- AuCoS2 in R-3m: GAM calculated smallest direct gap 0.697 eV
- In$_{5}$GaTeSe$_{5}$ in Cm, two-dimensional structure, layer number N = 1: LDA (remark: doubtful) ionization energy 5.8 eV
- Y4Rh2Au in R-3m: PBEsol lowest optical phonon frequency at Γ (imaginary shown as negative) 76.24 cm⁻¹
- ZrNbO$_{4}$ (110) in I4$_{1}$md, 4.8 Å slab: PBEsol work function φ 3.8 eV